Computed values

formula & symmetry & method & magnitude of e²qQ/h at the Ge site [MHz] & highest NQR transition frequency for Ge [MHz] \\
\hline
Ni$_{5}$CuGe$_{3}$ & P6$_{3}$/mcm, no. 193 & DFT (r2SCAN) & 37.3 & 6.20 \\